When a Zn atom (bonded to 4 O; 2.99 Å from the defect) at interstitial H (charge -1; as H on metal; nearest metals In at 1.8 Å, Zn at 1.8 Å, Zn at 2.8 Å, Zn at 2.9 Å and Zn at 3.0 Å) in amorphous In-Zn mixed oxide with a molar In-to-Zn ratio of 1:5 is calculated with LAK on r²SCAN geometries (remark: such values missed their lab check; a learned potential made the glass; usually not the lowest form at this charge), the C_Q(⁶⁷Zn) is 19.3 MHz.
When Zn_Hf near the a-HfO₂/a-InGaZn₄O₇ interface (site 5.9 Å deep on the a-HfO₂ side of interface 1, coordinated by 6 O, E_F = E_VBM(a-InGaZn₄O₇), μ_Zn and μ_Hf from bulk hcp Zn and hcp Hf) is calculated with DFT (r2SCAN) (remark: one site in one model; not checked against measurements), the E^f (q = -1) is 10.55 eV and the E^f (q = -2) is 11.16 eV.
We ran r²SCAN with HSE06 band edges on a strontium-on-boron substitution in cubic BAs (remark: this method missed its lab check) and found that its ε(0/-) − E_v is 1.00 eV and its E_c − ε(0/-) is 0.83 eV.
We ran DFT (r2SCAN) on an O dangling bond (backed by one Ge) with added H near the interface of GeO2 on Ge(111) (at a depth of 5.3 Å in amorphous GeO₂ from interface 2) (remark: one site in one model; this method missed its lab check) and found that its O-H bond distance, charge state 0 is 0.969 Å, its harmonic O–H stretching wavenumber in charge state 0 is 3702 cm-1, its anharmonic O-H stretch wavenumber, charge state 0 is 3517 cm-1, its harmonic O-D stretch wavenumber at charge state 0 is 2695 cm-1 and its ν_anh(O-D), charge 0 is 2596 cm-1.
We ran hybrid DFT (HSE06) on the tantalum–yttrium complex (Ta_Hf–Y_Hf) in monoclinic HfO₂ (space group P2₁/c) (most stable configuration of each charge state) (remark: the supercell may bias an open shell's anisotropy; not checked against measurements) and found that its variation in defect formation energy with Fermi level at the top of the valence band, charge state -1, isotropic volume change of -1.5% is 108 meV, its variation in defect formation energy with Fermi level at the top of the valence band, charge state -1, isotropic volume change of +1.5% is -94 meV, its change in defect formation energy at -2% biaxial strain in the (001) plane for charge state -1, with the Fermi level at the VBM is 248 meV, its change in defect formation energy at +2% biaxial strain in the (001) plane for charge state -1, with the Fermi level at the VBM is -222 meV, its strain-induced shift in formation energy for charge state q = -1 with E_F at the valence band maximum, uniaxial stress along [100], ε = -1% is 72 meV and its strain-induced shift in formation energy for charge state q = -1 with E_F at the valence band maximum, uniaxial stress along [100], ε = +1% is -74 meV.
When [Ce(C₉H₆NO)(H₂O)₆]²⁺ in aqueous solution (square antiprismatic, doublet, ligand bound by 1 phenolic O and 1 ring N; ligand, in any protonation state: 8-hydroxyquinolinate) is calculated with B3LYP-D4/C-PCM with 12 explicit outer waters, the d_mean(Ce–O_phenolic) is 2.402 Å, the average Ce–N bond distance to the ligand ring is 2.675 Å, the average Ce–O_w bond distance is 2.614 Å, the number of H-bonds donated by the solute to the outer waters is 11 and the number of H-bonds accepted from outer-shell waters is 8.
When an H atom (neighbours In at 1.85 Å (which has 4 O), In at 1.97 Å (3 O); nearest O at 2.43 and 2.56 Å) at an O vacancy with one H 3.1 Å away (charge -1; as H on metal; the missing O was bonded to 3 In; the metals nearest to the vacant site are In at 1.5 Å, In at 2.1 Å, In at 2.4 Å, Zn at 2.4 Å and In at 3.6 Å) in amorphous In-Zn mixed oxide with a molar In-to-Zn ratio of 2:1 is calculated with LAK on r²SCAN geometries (remark: such values missed their lab check, which had only other elements; a learned potential made the glass; it may ionize in a larger cell; metals trap two of the electrons, and in HSE06 such forms are almost never as stable as charge +1; includes a lasting rearrangement of the glass), the electric quadrupole coupling constant C_Q of the ²H nucleus is 0.054 MHz and the asymmetry parameter of the nuclear quadrupole interaction is 0.30.
When an O atom (bonded to 3 In and 1 Zn; 3.51 Å from the defect) at interstitial H (charge -1; as H on metal; nearest metals In at 1.9 Å, In at 2.0 Å, Zn at 2.7 Å, In at 2.9 Å and In at 3.5 Å) in amorphous In-Zn oxide (In:Zn = 5:1) is calculated with DFT (r2SCAN) (remark: not checked against measurements; a learned potential made the glass; usually not the lowest form at this charge; includes a lasting rearrangement of the glass; without the cell's charged background, about 0.2 eV higher per unit of positive charge; with the core hole its sign may differ), the initial-state contribution to the O 1s binding energy shift from the average over O atoms in the defect-free film is -0.02 eV and the initial-state oxygen 1s core-electron binding energy minus that of the same atom without the defect is 0.04 eV.
When the bimolecular gas-phase exchange Ti(CH₃)Cl₃ + SiH₂Cl₂ → TiH(CH₃)Cl₂ + SiHCl₃ is calculated with PW6B95-D3(BJ)//ωB97X-D3(BJ) (remark: not checked against measurements), the enthalpy of reaction at 298 K is 99.0 kJ mol⁻¹.
We ran DFT (r2SCAN) on Zn_Ti at the (113) twin boundary in C54 TiSi₂ (one impurity atom per 0.72 nm², a being the shortest cell edge and c the longest) (remark: not checked against measurements; the fracture surfaces are metastable) and found that its solute-induced change in the work of separation per solute atom in the Rice-Wang model, solute staying where cleavage leaves it (negative = embrittling) is -0.55 eV, its change in work of separation per area, solute retained at the site exposed by cleavage is -0.12 J/m² and its surface segregation energy from a substitutional site in bulk TiSi₂, solute left at its as-cleaved site (negative if bound) is -2.28 eV.
When B on Al's site next to Zr on Al's site in wurtzite AlN (space group P63mc) (charge -1, spin 1, about Cs symmetry, nucleus: N with 1 B at 1.45 Å, 2 Al at 1.91 Å and 1 Zr at 2.13 Å, 2.13 Å from the atom with the most spin) is calculated with r²SCAN on HSE06 geometries (remark: sensitive to the k-mesh), the Voronoi atomic spin population ρ is 0.082 electrons.
When adsorbed SiH₃SiH₂ on the silicon-terminated (111) surface of NiSi₂ already bearing 7.8 CO per square nanometer (surface cell area 1.15 nm²) is calculated with rev-vdW-DF2 (remark: an adsorbed state may be short-lived; the layer has a lower arrangement that the search missed; the layer is metastable), the net adsorbate charge (Bader partitioning of the electron density) is 0.16 e, the change in surface work function after adsorption is -0.22 eV and the highest harmonic vibrational frequency of the adsorbate is 2183 cm-1.
When an additional silver atom in an amorphous SiOCN matrix containing 11% hydrogen (q = +1, midgap Fermi level, mean over the most stable site in each supercell) is calculated with DD-PBE0 on r²SCAN geometries (remark: not checked against measurements; the glass is a bond-switching model), the solution energy (atomic Ag reference) is -0.82 eV.
We ran PBE0-D3(BJ)/SMD//B3LYP-D4 with 12 explicit outer waters on the conversion of aqueous [La(C₂H₇O₇P₂)(H₂O)₇]²⁺ to [La(C₂H₆O₇P₂)(H₂O)₆]⁺ and H⁺ accompanied by loss of one H₂O (ligand, in any protonation state: 1-hydroxyethane-1,1-diphosphonate) (remark: the same calculation in ωB97M-V/SMD missed its lab check; the method's mean absolute error on like measurements is 2.2 log units) and found that its dissociation constant (pKa, 25 °C) is -3.8.
We ran DFT (r2SCAN) on a Ga atom (bonded to 5 O; 3.97 Å from the defect) at an O vacancy (charge 0; the missing O was bonded to 2 In and 2 Ga; nearest metals Ga at 1.6 Å, In at 2.0 Å, In at 2.2 Å, Ga at 2.2 Å and Zn at 3.5 Å) in amorphous mixed oxide of indium, gallium and zinc in the atomic proportions 2:3:1 (remark: not checked against measurements; a learned potential made the glass; with the core hole its sign may differ) and found that its initial-state contribution to the Ga 1s binding energy shift from the average over Ga atoms in the defect-free film is 0.02 eV and its initial-state gallium 1s core-electron binding energy minus that of the same atom without the defect is -0.07 eV.
When an O atom (bonded to 2 Ga and 1 Zn; 2.87 Å from the defect) at an O vacancy (charge 0; the missing O was bonded to 2 Ga and 1 Zn; nearest metals Ga at 1.3 Å, Zn at 1.8 Å, Ga at 2.4 Å, Ga at 2.9 Å and Zn at 3.5 Å) in amorphous Ga-Zn mixed oxide with a molar Ga-to-Zn ratio of 5:1 is calculated with HSE06 on r²SCAN geometries (remark: such values missed their lab check; a learned potential made the glass), the ¹⁷O quadrupolar coupling constant C_Q is 6.19 MHz.
When the band of the rock of NH2 bonded to Si (4 modes per cell) at the reacting site before the step N-H* + SiMe3(NMe2) → N-SiMe2(NMe2)* + CH4 on β-Si3N4(0001) with 6.0 NH2 and 6.0 NH per nm² (1.5 nm² cell) is calculated with rev-vdW-DF2 (remark: not checked against measurements), the infrared band strength per cell for out-of-plane polarisation is 8.9 km/mol.
We ran HSE06//r²SCAN+rVV10 on the reaction H2O(g) → O(surface) + H2(g) on O adsorbed at 1.6 per nm² on Ge(100)-(2×1) with one Cl terminating each dimer atom (1.28 nm² surface cell) (remark: r2SCAN+rVV10 missed its lab check on metals; a rebuilt layer, which a real surface needn't reach) and found that its integral reaction energy at this coverage, averaged from zero coverage is 0.30 eV.
When the decomposition of surface-bound MoO₂I₂ to surface-bound MoOI₂ and O on Mo(110) with 10.7 coadsorbed CO per nm² (surface cell area 1.12 nm²) is calculated with optB88-vdW//rev-vdW-DF2 (remark: the same calculation in rev-vdW-DF2 missed its lab check on clean surfaces' barriers; the saddle has no imaginary mode on a rigid slab), the apparent activation energy relative to the gas-phase reactant is -0.65 eV and the change in transition-state energy from the clean surface, with both energies relative to the gas is 5.10 eV.
We ran r²SCAN+rVV10 on a short-circuited metal-insulator-metal stack (metal: Pt(111), insulator: wurtzite Al₀.₆₇Sc₀.₃₃N(0001)) (8 cation planes thick, ordered alloy with zigzag chains of the rarer cation, fcc Pt strained to fit the film, abrupt single-domain model, polarized from bottom to top, with one added N atom in the bottom electrode, one per 55 Å², neutral cell, planes counted from the interface that the polarization points away from) (remark: not checked against measurements) and found that its N(E_F) in cation plane 1 is 0.019 per eV per cation, its N(E_F) in cation plane 2 is 0.0028 per eV per cation, its N(E_F) in cation plane 3 is 0.00033 per eV per cation, its N(E_F) in cation plane 4 is 9.2e-05 per eV per cation, its N(E_F) in cation plane 5 is 0.00033 per eV per cation and its N(E_F) in cation plane 6 is 0.00082 per eV per cation.
We ran r²SCAN on HSE06 geometries on Ga on Hf's site next to W on Hf's site in HfZrO4 (space group Pc) (polar orthorhombic phase, Hf and Zr in alternate (001) planes, charge -1, spin 1, about C1 symmetry, nucleus: Ga with 5 O at 1.94 to 2.09 Å, part of the defect, 3.65 Å from the atom with the most spin) and found that its ⁶⁹Ga quadrupole coupling constant is 8.84 MHz and its Voronoi atomic spin population ρ is 0.007 electrons.
We ran ωB97M-V//ωB97X-D3(BJ) on the gas-phase dissociation IrCp(vtms)(CO)⁻ → IrCp(vtms)⁻ (rearranged) + CO (vtms: vinyltrimethylsilane) (remark: not checked against measurements; far from the other functionals; the ion is at best metastable; a dipole-bound anion wouldn't show in this basis) and found that its reaction energy for dissociation at 0 K is 1.08 eV.
When gaseous SnMe3(OMe) (name: methoxotrimethyltin) is calculated with G0W0@ωB97X-D3(BJ)//ωB97X-D3(BJ), the E_B of occupied level 1 (numbered from the HOMO, degenerate levels grouped) is 9.5 eV.
We ran r²SCAN-D4/SMD//B3LYP-D4 on the aqueous cleavage of the Ge-S bond of Ge(OH)3-SGeH3 (a cluster model of sulfur-passivated germanium) by HF (3 extra explicit H2O, [etchant] = 1 M, associative pathway) (remark: this method missed its lab check; the change with temperature is unreliable) and found that its log₁₀(k_TST/s⁻¹) per bond (80 °C, [etchant] = 1 M) is 3.1.
When Zn substituting for Al at the Σ3 (111)[1-10] symmetric tilt grain boundary in CsCl-type RuAl (number of solute atoms per unit GB area = 1.62 nm⁻²) is calculated with r²SCAN + Landauer transport (remark: this method missed its lab check on pure metals' clean boundaries; may not be converged), the solute-induced increase in specific grain boundary resistance is -0.040 fΩ m², the areal resistance is 1.46 fΩ m², the average electron reflection coefficient is 67.0 % and the Landauer conductance per unit area is 0.4578 ×10¹⁵ S/m².
When the gas-phase dissociative electron attachment e⁻ + RhCp(CO)(NCMe) → Rh(CO)(NCMe)⁻ (rearranged) + Cp (NCMe: acetonitrile) is calculated with ωB97M-V//ωB97X-D3(BJ) (remark: not checked against measurements), the thermodynamic threshold energy at 0 K is 1.53 eV.
We ran rev-vdW-DF2 on the band of the O-H stretch of hydrogen-bonded OH bonded to Si (the higher in wavenumber of 2 such; one mode per cell) at the reacting site after the step O-H* + RuCpEt(CO)2 → O-Ru(C5H5)(CO)2* + C2H6 on α-cristobalite SiO₂(101) with a single-silanol density of 4.9 nm⁻² (cell area 1.6 nm²) (remark: not checked against measurements; the product may have lower forms) and found that its infrared band strength per cell for out-of-plane polarisation is 5.1 km/mol.
When the reaction C2H4(g) → C2H4* (addition to dangling bonds; one C atom bonds to each site) at two top atoms that face each other across a trough (bare Ge and bare Ge) on otherwise hydrogen-terminated Si(110) surface (1.25 nm² surface cell) is calculated with HSE06-D3(BJ)//r²SCAN+rVV10 (remark: r2SCAN+rVV10 missed its lab check on barriers), the forward reaction barrier from the adsorbed state is 0.22 eV, the transition-state energy relative to the separated reactants is -0.29 eV, the E_a,rev is 2.09 eV and the overall energy barrier (largest rise from any state to a later one) is 0.22 eV.
When an extra Sb atom in amorphous Ta4N (relaxed from the largest voids, mean over sites) is calculated with RPBE on r²SCAN geometries (remark: the same calculation in r2SCAN missed its lab check; a learned potential made the glass; the glass settled further at some sites; other atoms move most in some hops; single hops understate the barrier to diffusion), the energy barrier of the most facile single hop is 2.14 eV and the E_sol at the saddle point of the easiest hop, referenced to bulk Sb is 2.19 eV.
When the manganese–scandium complex (Mn_Ga–Sc_Ga) in wurtzite GaN (space group P6₃mc) (charge -1, spin 5/2, about Cs symmetry, nucleus: N with 3 Ga at 1.90 to 1.91 Å and 1 Mn at 2.07 Å, 2.07 Å from the atom with the most spin) is calculated with r²SCAN on HSE06 geometries, the ¹⁴N NQCC is -1.46 MHz and the Voronoi atomic spin population ρ is 0.074 electrons.
When an iron-on-yttrium substitution in bixbyite Y₂O₃ (charge +1, spin 2, on the Y site with 6 O at a mean 2.28 Å, about Ci symmetry, nucleus: O with 1 Fe at 1.94 Å and 3 Y at 2.39 to 2.42 Å, 1.94 Å from the atom with the most spin, mean of 2 alike) is calculated with hybrid DFT (HSE06), the principal component of A(¹⁷O) with the smallest absolute value is 2.98 MHz, the intermediate-magnitude principal value of the ¹⁷O hyperfine tensor is -7.65 MHz, the ¹⁷O principal hyperfine coupling constant (largest in magnitude) is -8.96 MHz and the core-polarization contribution to the ¹⁷O isotropic hyperfine coupling constant is -0.10 MHz.
When Fe on Mg's site in MgO (space group Fm-3m) (net spin 4 μB at charge +2 and 5 μB at charge +1) is calculated with hybrid DFT (HSE06) (remark: from an extrapolated curve; such barriers missed their lab check, and real ones can be far lower), the Marcus activation energy for hole capture by the defect in charge state +1 is 0.23 eV.